Simulation summary

We ran MS0 on a neutral zirconium vacancy (VZr) in a sheet of HfS4Zr (supercell size: 24 atoms, reference: pure elements) (remark: doubtful: it includes the strain energy of another functional's geometry) and found that its defect formation energy is 7.48 eV. We ran LDA on a neutral Ag vacancy in Rh2AgZn3 (space group Cmmm) (24-atom cell, from the pure elements) (remark: doubtful: it includes the strain energy of another functional's geometry) and found that its defect formation energy is 0.88 eV. When a neutral silicon antisite on the antimony site (SiSb) in orthorhombic SbSc5Si2 (space group Fmmm) (supercell size: 32 atoms, reference: pure elements) is calculated with LDA (remark: doubtful: it includes the strain energy of another functional's geometry), the defect formation energy is 0.99 eV. When a neutral Cu vacancy (9-fold site) in La3Cu4Zn7 (space group C2/m) (28-atom cell, from the pure elements) is calculated with r2SCAN+SOC (remark: doubtful: it includes the strain energy of another functional's geometry), the defect formation energy is 0.62 eV. When a neutral C interstitial in MnCo5Al4 (space group P4/mmm) (40-atom cell, from the pure elements) is calculated with PBEsol, the defect formation energy is 1.50 eV. We ran r2SCAN on a neutral gold antisite on the copper site (AuCu) (site 2 of 2) in tetragonal Au12Cu3Mn (space group P4/mmm) (supercell size: 32 atoms, reference: pure elements) and found that its defect formation energy is 0.15 eV. We ran LDA on a neutral antimony vacancy (VSb) (site 1 of 3) in trigonal In2PSb (space group P3m1) (supercell size: 36 atoms, reference: pure elements) (remark: doubtful: it includes the strain energy of another functional's geometry) and found that its defect formation energy is 2.11 eV. When a neutral nitrogen vacancy (VN) in tetragonal N2TiZr (space group I41/amd) (supercell size: 32 atoms, reference: pure elements) is calculated with PBEsol, the defect formation energy is 3.07 eV. When a neutral gallium vacancy (VGa) (8-fold site) in tetragonal CaGa3Ir (space group I4mm) (supercell size: 25 atoms, reference: pure elements) is calculated with PBEsol (remark: doubtful), the defect formation energy is 1.65 eV. We ran PBEsol on a neutral gallium antisite on the magnesium site (GaMg) in rhombohedral Ga4MgO8Zn (space group R3m) (supercell size: 56 atoms, reference: pure elements) and found that its defect formation energy is 2.81 eV. We ran r2SCAN+SOC on a neutral zirconium vacancy (VZr) (site 2 of 2) in rhombohedral C7Hf4Zr3 (space group R-3m) (supercell size: 42 atoms, reference: pure elements) (remark: doubtful: it includes the strain energy of another functional's geometry) and found that its defect formation energy is 9.77 eV. We ran PBEsol on a neutral copper vacancy (VCu) in tetragonal Ba2CuN2 (space group I4/mmm) (supercell size: 25 atoms, reference: pure elements) and found that its defect formation energy is 2.65 eV. We ran LDA on a neutral sulfur antisite on the tellurium site (STe) (site 2 of 3) in trigonal Nb2S5Te3W2 (space group P3m1) (supercell size: 36 atoms, reference: pure elements) (remark: doubtful: it includes the strain energy of another functional's geometry) and found that its defect formation energy is -1.40 eV. When a neutral strontium vacancy (VSr) in tetragonal Al12Sr (space group I4/mmm) (in the aluminum-rich limit, using a cell of 52 atoms) is calculated with rev-vdW-DF2 (remark: doubtful: it includes the strain energy of another functional's geometry), the defect formation energy is 1.49 eV. When a neutral aluminum antisite on the phosphorus site (AlP) (site 2 of 2) in orthorhombic Al5P3Sb2 (space group Imm2) (supercell size: 50 atoms, reference: pure elements) is calculated with AM05 (remark: doubtful: it includes the strain energy of another functional's geometry), the defect formation energy is 3.70 eV. When a neutral W vacancy in TiWMoAl (space group F-43m) (32-atom cell, from the pure elements) is calculated with PET-OMat-S (machine-learned potential), the defect formation energy is 1.78 eV.